Computed values

When AlAsBN (space group R3m, #160) is calculated with HSE06, the ΔHf is -0.18 eV atom⁻¹.

We ran MACE-MPA-0 (machine-learned potential) on InGaAlAs3 (space group C2221) and found that its ΔHf is -0.34 eV atom⁻¹.

When Fe2NiW (space group I4/mmm, #139) is calculated with RPA@PBEsol (remark: doubtful: it includes the strain energy of another functional's geometry), the ΔHf is 0.09 eV atom⁻¹.

When Cd3HgSeTe3 (space group R3m, #160) is calculated with LDA, the ΔHf is -0.33 eV atom⁻¹.

When AlAsC2Zr4 (space group P-6m2, #187) is calculated with SG4, the ΔHf is -0.88 eV atom⁻¹.

When Al4Cu5Hf (space group P4/mmm, #123) is calculated with PBEsol, the ΔHf is -0.21 eV atom⁻¹.

In experiments on Mg2C3 (Pnnm), the formation enthalpy is 79.5 kJ/mol (298 K). We ran rev-vdW-DF2 on magnesium sesquicarbide (space group C2/m, #12) and found that its ΔHf is 0.11 eV atom⁻¹.

When Ba2CdO3 (space group Immm, #71) is calculated with AM05 (remark: doubtful: it includes the strain energy of another functional's geometry), the ΔHf is -1.93 eV atom⁻¹.

We ran PBEsol on Lu3S8Y (space group P1, #1) and found that its ΔHf is -1.75 eV atom⁻¹.

We ran r2SCAN on Al2B3Ga2P7 (space group Imm2, #44) and found that its ΔHf is -0.37 eV atom⁻¹.

When MgPSe3 (space group R-3, #148) is calculated with rVV10, the ΔHf is -0.58 eV atom⁻¹.

We ran PBEsol on Li4Co (space group I4/m) and found that its ΔHf is 0.24 eV atom⁻¹.

We ran LDA on CMo3N3Ti (space group Pm-3m, #221) and found that its ΔHf is -0.78 eV atom⁻¹.

When Al2AsIn2N2P (space group Cm, #8) is calculated with PET-OMat-S (machine-learned potential), the ΔHf is -0.24 eV atom⁻¹.

We ran PET-OMat-S (machine-learned potential) on CuV (space group P4/mmm, #123) and found that its ΔHf is 0.12 eV atom⁻¹.

We ran PET-MAD-S 1.6 (machine-learned potential) on CuHfSc (space group I4mm, #107) and found that its ΔHf is -0.13 eV atom⁻¹.